{"formula": "MgH2OCl2", "sg": "Pnma, no. 62", "case": "(100) surface plane, 4.4-Å-thick slab", "xc": "r²SCAN", "ionization energy [eV]": 7.6}
{"formula": "Al5P4As", "sg": "Cm", "case": "(010) surface, 5.8 Å film", "xc": "GGA-PBEsol", "ionization energy [eV]": 5.5}